[HSE06 on r²SCAN geometries] amorphous indium gallium zinc oxide with an atomic ratio of In:Ga:Zn = 2:3:1, O atom (bonded to 1 In, 1 Ga and 1 Zn; to 1 In, 1 Ga and 2 Zn without the defect; 2.39 Å from the defect) at interstitial H (charge -1; as a hydroxyl; nearest metals Zn at 2.3 Å, Zn at 2.4 Å, Ga at 2.5 Å, Ga at 2.6 Å and Zn at 2.7 Å) (remark: such values missed their lab check; a learned potential made the glass; metals trap two of the electrons, and in HSE06 such forms are almost never as stable as charge +1): ¹⁷O NMR quadrupolar coupling parameter C_Q = 5.58 MHz